First-principles data

hydroxylated low-cristobalite SiO$_2$(101) with 4.9 non-geminal silanols per nm², etch step (*NH)3SiF + H2O(g) → (*NH)2SiF(OH) + *NH2 (H2O breaking the Si-N back bond; NH in place of three of the site's O neighbours), 1.63 nm^2 surface supercell | r2SCAN+rVV10 | product-state length of the new Si-O bond 1.65 Å | product-state length of the new N-H bond 1.01 Å